NaAg3O4 (P21/c), neutral O vacancy, O-rich chemical potentials; r²SCAN; formation energy: 1.41 eV
rutile vanadium dioxide (P42/mnm); r²SCAN; formation energy: -2.62 eV per atom [experiment: formation enthalpy -713 kJ/mol, or -2.46 eV/atom (tetragonal)]